Simulation summary

Calculations on H₂ on Mo(110) with 12.5 preadsorbed NH per nm² (slab area 1.12 × 10⁻¹⁴ cm² per cell) with rev-vdW-DF2 yield an internal H-H bond length of the adsorbate of 0.76 Å.